Calculated properties

The (110) surface of TiV2Cr (P4/mmm) (8.3 Å film) was studied in GGA-PBEsol, where its surface energy σ equals 2.4 J m-2.